Crystal  Symmetry  Case  Theory  Remark  Result
NiTa2Se6  -  Bi substituting for Se (site 2 of 3) in a sheet, 1 in 18  r2SCAN+SOC  -  density of states within about 0.4 eV of the Fermi level 0.234 states/eV per atom
CaCu5-type SrPt5  -  point defect Ni_Pt (6-fold site), 1 in 30  r2SCAN  -  density of states within about 0.4 eV of the Fermi level 0.680 states/eV per atom
IrNi2Ge2Si  P4mm, #99  -  r2SCAN  -  volume 13.7 Å³ per atom
Ti5Nb3C4  Cm, #8  neutral point defect B_i, 24-atom cell, from the pure elements  PBEsol  -  formation energy -1.05 eV
MgB(11-20) surface  R-3m, #166  9.4 Å film  WC  -  work function 4.01 eV
Ga3Al2N2As3(11-20) surface  R3m, #160  5.5 Å film  PBEsol  -  surface energy 0.52 J/m²
CaMg5As4  P-3m1  (11-20) surface, 4.3 Å film  SG4  doubtful: it includes the strain energy of another functional's geometry  surface energy 0.77 J/m²
TlCdCrCl6(11-20) surface  P312, #149  6.5 Å film  PBEsol  -  largest spin moment on one atom 2.616 μB
ordered Sr0.5Ca0.5Ge2O5  P1, #1  -  LDA  -  formation energy -2.48 eV per atom
CsLiCd3O4(010) surface  Cm, #8  3.7 Å film  TM  -  calculated band gap 1.34 eV
InGaAl2N4  P3m1  -  r2SCAN  -  calculated widest gap near the Fermi level 1.374 eV; calculated gap between filled and empty levels 1.374 eV
Ba2ScTiO6  Fm-3m, #225  -  HSE06  -  formation energy -3.03 eV per atom